Simulation summary

r2SCAN+D3(BJ)-ATM predicts that a Va(Se)⁰ center (next to 4 Pd) in CuPd₅Se₈ (I4̄m2) (supercell size: 28 atoms) has a D(E) averaged from about 0.4 eV below to about 0.4 eV above EF of 0.487 states/eV per atom.
BLYP predicts that a Mo(Al) center in NiAs-type aluminum phosphide (1/24 substitution) has a D(E) averaged from about 0.4 eV below to about 0.4 eV above EF of 0.203 states/eV per atom, a spin polarization near the Fermi level of 15.98 %, a total magnetization of the cell of 2.413 μ_B and a highest spin moment of any atom of 1.595 μ_B.
HISS gives the (100) surface of Y2RhSn (P21/m) (17.4 Å film) a calculated E_gap of 0.00 eV.
DFT (r2SCAN) predicts that Ga₄Ni₄RuFe₃Mn₄ (P4̄3m) has a D(E) averaged from about 0.4 eV below to about 0.4 eV above EF of 0.583 states/eV per atom, a spin polarization near the Fermi level of 52.56 %, a highest spin moment of any atom of 3.249 μ_B, an orbital moment of the most magnetic element of 0.021 μ_B and a formation energy referenced to the F4̄3m phases of MnRuNiGa and MnFeNiGa of -1.401 meV per atom.
r2SCAN+D3(BJ) gives a sheet of SnTaSe₄ (C2/m) (N = 3 layers) a D(E) averaged from about 0.2 eV below to about 0.2 eV above EF of 0.401 states/eV per atom.
DFT (PBEsol) gives a neutral Si vacancy (next to 4 Si) in Sn4GeSi3 (R3m) (32-atom cell, from the pure elements) a defect formation energy of 1.49 eV.
DFT (PBEsol) gives Pt₃NiNb₈ (I4mm) a heat of formation of -0.32 eV atom⁻¹.
rev-vdW-DF2 gives an Al(In) center (site 4 of 6) in In₂PSb (Pm) (1/12 substitution) a substitution energy of -0.60 eV.
DFT (r2SCAN) gives FeCaBa₂O₆(110) (Fm3̄m) (film thickness 11.5 Å) (remark: doubtful: it includes the strain energy of another functional's geometry) a specific surface energy of 1.16 J/m2.
DFT (PBEsol) gives BiAgBaS₃ (P2₁/m) (remark: without LO-TO splitting) a top zone-centre optical mode of 260 1/cm.
hybrid DFT (HSE06) predicts that a Zr(Sn)⁰ center (site 1 of 2) in Sn₄ZrHf₂Au₄ (I4̄2m) (33-atom cell, μi = μi(pure element)) (remark: doubtful: it includes the strain energy of another functional's geometry) has a defect formation energy of 2.18 eV.
r2SCAN+D3(BJ)-ATM predicts that a C(Si) center in hexagonal pentatitanium trisilicide (8.33% C substitution) has a D(E) averaged from about 0.4 eV below to about 0.4 eV above EF of 0.639 states/eV per atom.
DFT (PBEsol) gives a Va(Al)⁰ center (next to 2 As and 2 P) in Al₃In₂PAs₄ (I4̄m2) (30-atom cell, μi = μi(pure element)) a defect formation energy of 4.24 eV.
SevenNet-l3i5 (machine-learned potential) predicts that BiBaLiI₅Cl (P1) has a bulk modulus B of 12 GPa.
DFT (r2SCAN) predicts that Hf₂CSn(112̄0) (R3m) (film thickness 9.9 Å) has a mean distance to the closest neighbouring atom of 2.393 Å, a vertical distance between the film's topmost and bottommost nuclei of 8.222 Å and a smallest interatomic separation of 2.111 Å.
hybrid DFT (HSE06) gives a Pd(Cu) center in CuHf₄P (P4/mcc) (1/4 substitution) a substitution energy of -1.32 eV.